Computed values

Calculations on AlCl3 adsorbed on a full inhibitor layer of aniline (bound by aniline → C6H6N* + ½ H2; 2.7 per nm²), less one molecule per cell, on bare W(110) (1.48 nm² cell) with r2SCAN+rVV10 yield a shortest distance from the molecule's Cl to the surface's W of 2.66 Å, a shortest distance from the molecule's Al to the surface's W of 2.60 Å, a height of the precursor's Al above the undisturbed layer's top heavy atom of -0.2 Å and a net Bader charge of the adsorbed molecule of -0.40 e.